{"compound": "Na3Mn2SbO6", "space_group": "C2/m", "method": "HSE", "Eg^HSE06 [eV]": 2.72}
{"compound": "Rb3Mn4CuP4", "space_group": "Amm2", "method": "r²SCAN", "density [g/cc]": 4.11, "E_compound − E_competing phases [meV atom⁻¹]": 151, "atomisation energy per atom [eV per atom]": 3.17, "density of states at the Fermi level [per eV per atom]": 0.06}
{"compound": "YPtBr", "space_group": "P4/nmm", "method": "r2SCAN+rVV10", "average volume per atom [Å3/atom]": 23}
{"compound": "BaLaMn2O6", "space_group": "R32", "experimental value": "BaLaMn2O6 (A-site ordered perovskite, tetragonal, P4/mmm): saturation moment per atom = 0.6 μB (in 5 T field, magnetization)", "method": "r²SCAN", "net magnetization [μ_B/atom]": 0.7}
{"compound": "K2NiF4-type Ca2GeO4", "space_group": "I4/mmm", "method": "r2SCAN+rVV10", "shear modulus G [GPa]": 99, "elastic modulus [GPa]": 245}
{"compound": "ordered Rb0.5Na1.5O", "space_group": "P21/m", "method": "r²SCAN", "net magnetization [μ_B/atom]": 0.0}
{"compound": "BaMg5Sb4", "space_group": "I-4", "system": "spin polarisation off", "method": "r2SCAN+rVV10", "density [g/cc]": 4.14, "atomisation energy per atom [eV per atom]": 2.91}
{"compound": "UNbB4", "space_group": "Pbam", "method": "r²SCAN", "remark": "the magnetic order is undecided", "highest magnetic moment on any atom [Bohr magnetons]": 1.66, "saturation magnetisation μ_0M_s [T]": 0.36, "magnitude of the spin polarization at the Fermi level [%]": 35}